Computed values

Ca3Se2S (Pm) was studied in DD-r2SCANH, where its computed band gap E<sub>g</sub> equals 4.06 eV.
Within HSE, CaCl2-type tin(IV) oxide is found to have a computed band gap E<sub>g</sub> of 2.90 eV. In the lab, SnO2 (tetragonal) shows a band gap of 3.6 eV (bulk value).